{"compound": "cubic silicon nitride", "space_group": "I-43d", "system": "at the lattice parameters of Ge3N4", "method": "PBE", "theoretical E_g [eV]": 2.51, "measured": "unstrained Si3N4 (amorphous): band gap 5.0 eV (stoichiometric)"}